As measured, Au (Fm-3m) has a mean surface energy of 1.4 J/m² (solid-vapor). Calculations on the (111) surface of Au (Fm-3m) with r²SCAN yield a surface energy of 0.87 J/m².
Calculations on a Siᵢ center in orthorhombic SrHfO₃ (Pnma, No. 62) with r²SCAN yield a volume that one added Si atom takes up of 18.9 Å³ and a change of the cell's net moment with one Si atom added of 0.00 μB.